Computed values

| formula | system | theory | remark | energy of the transition state relative to the gas-phase reactant [eV] |
|---|---|---|---|---|
| the reaction H2O* → OH* + H* on Mo(110) precovered with 8.0 O per nm² | 1.12 nm² cell | RPBE//rev-vdW-DF2 | the barrier may be too high, as the path starts above the reactants' lowest state; any barrier to entering the layer is left out | 0.64 |